crystal; symmetry; system; method; remark; result; lab value
BaSr3O8; Fmmm; -3% [001] uniaxial strain; r2SCAN meta-GGA; -; "E_strain 9.597 meV atom⁻¹; uniaxial stress σ (positive in tension) -6.548 GPa"; -
pyrochlore Y2Ru2O7; -; -3% biaxial strain parallel to (001), zero out-of-plane strain; optPBE-vdW; -; computed E_gap 0.00 eV; -
In4Al2P3As3; P3m1; -; optB88-vdW; -; hole conductivity effective mass (directional harmonic mean) 0.111 m_e; -
Ag2Ir5; I4/mmm; -; optB88-vdW; -; N(E) within ~0.2 eV of E_F 0.822 states/eV per atom; -
MgAg2Mn2O6; R-3; -; PBEsol+DMFT; -; "highest long-lived on-site d-electron moment in the paramagnetic (PM) phase 2.965 μ_B; largest equal-time local magnetic moment of any d shell 3.163 μ_B"; -
CsHgGaF6; P312; +3% shear, axes [11-20] and [1-100]; PET-OMat-S+D3(BJ) (machine-learned potential); -; "E_strain 0.358 meV atom⁻¹; shear stress τ 0.208 GPa"; -
Pb4SSe2Te; C2/m; -1.5% biaxial strain parallel to (001); PET-OMAD-S (machine-learned potential); -; "E_strain 3.176 meV atom⁻¹; average in-plane stress (tensile positive) -1.169 GPa"; -
Sc3Zn4Si2; P-62m; -; HSEsol+SOC; -; computed E_gap 0.00 eV; -
AuPd2NiSn2; P3m1; -; rMS-RPBEl; -; mean atomic volume 16.4 Å3/atom; -
CrC2; P6/mmm; -; DFT (PBEsol); not the ground state; net magnetization 0.69 μ_B/atom; -
HfNbSi2C4; P3m1; -; r²SCAN-L; -; "reflectivity at 589 nm 32.10 %; n at 589 nm 3.223; imaginary refractive index (589 nm) 1.074; n at 193 nm 2.395; imaginary refractive index (193 nm) 2.428"; -
VNbO4; I-4m2; -; LAK; doubtful: it includes the strain energy of another functional's geometry; formation energy per atom -2.78 eV/atom; -
Y3Se2; R-3m; on the lattice of In3Se2; MS1; -; N(E) within ~0.2 eV of E_F 0.799 states/eV per atom; -
Ag2InGaO4; P-31m; -; DFT (PBEsol); doubtful; hole conductivity effective mass (directional harmonic mean) 2.068 m_e; -
C4H10N2O4; P2_12_12_1; -1.5% biaxial strain parallel to (001), zero out-of-plane strain; r²SCAN+D3(BJ); -; hole conductivity effective mass (directional harmonic mean) 3.740 m_e; -
MgCd2Sn2Se5; R-3m; R-3m ordered phase, 20% dissimilar pairs; r2SCAN meta-GGA; -; mean atomic volume 24.2 Å3/atom; -
Mn12Ge5; R32; -; DFT (PBEsol); doubtful; net magnetization 1.00 μ_B/atom; -
MnZrO3; R3c; +1.5% biaxial strain parallel to (0001); DFT-LDA; -; computed direct band gap 1.641 eV; -
chalcopyrite MgGeP2; -; +2% biaxial strain parallel to (001); DFT (PBEsol); -; m_e* 0.36 m_e; -
TiZr5N5; C2/m; -; PET-OMAD-S (machine-learned potential); -; lowest zone-center optical phonon frequency (negative if imaginary) 161.4 cm⁻¹; -
Li4CdN2; C2/m; -2.4% biaxial strain in the (0001) plane; r2SCAN meta-GGA; doubtful; imaginary refractive index (589 nm) 0.330; -
Ni5Al3; P3m1; -; PET-OMat-S (machine-learned potential); -; "G_H 53.47 GPa; Hill-averaged Young's modulus 143.0 GPa; C11 208.3 GPa; C12 112.4 GPa; C13 96.41 GPa; C33 297.9 GPa"; Ni5Al3 (Cmmm): Young's modulus 196 GPa
Mg3Pt2Cd2; R-3m; -; HSE06 hybrid DFT; -; K_0 83 GPa; -
In3Ga4AlP8; Pm; -; DFT (PBEsol); -; computed E_gap 0.99 eV; -